Computed values

With r2SCAN on r2SCAN+rVV10 geometries, we obtain for a surface Rh atom (bonded to 9 Rh, and to Si of the adsorbate; level with the adsorbate-free surface's top heavy atom) beside intact adsorbed SiH(NMe2)3 on adsorbate-free Rh(111) (coverage 1.01 per nm²) (remark: partly dissociated, with a bond stretched by over 18%; at best metastable, as a reacted form is lower) a Bader charge of Rh (ground state) of -0.46 e and a Bader charge of Rh (with the core hole, counting its charge) of -0.51 e.